| formula | space group | method | remark | result | lab value |
|---|---|---|---|---|---|
| CrVO3 | P1 | r²SCAN+rVV10 | - | calculated minimum direct band gap 0.23 eV | - |
| KHg2Cl3 | P4/nmm | HSE06 hybrid DFT | - | calculated minimum direct band gap 3.09 eV | - |
| Cs2AsF5 | Cmcm | r2SCAN meta-GGA | - | net magnetic moment μ 0.00 μ_B/atom | - |
| AuCd | Fm-3m | r2SCAN meta-GGA | - | enthalpy of formation -0.07 eV per atom | AuCd (phase not stated): formation enthalpy -9.28 kcal/mol, or -0.201 eV/atom (298.15 K) |
| ScWF6 | Fm-3m | HSE06 hybrid DFT | - | calculated E_gap 3.10 eV | - |
| CeCu3Cr4O12 | Im-3 | r²SCAN+U | the magnetic order is undecided | site magnetic moment (max.) 2.23 Bohr magnetons; saturation magnetisation μ_0M_s 0.06 T; modulus of the electron spin polarization P(EF) 81 %; energy change from FM to the most stable non-FM ordering -45 meV per magnetic atom | - |
| AgHgTeI | Pmma | HSE06+D3 | - | enthalpy of formation -0.22 eV per atom | - |
| Cs2CrSe2 | Ibam | r2SCAN meta-GGA | - | site magnetic moment (max.) 3.38 Bohr magnetons; saturation magnetisation μ_0M_s 0.00 T; energy change from FM to the most stable non-FM ordering -69 meV per magnetic atom | - |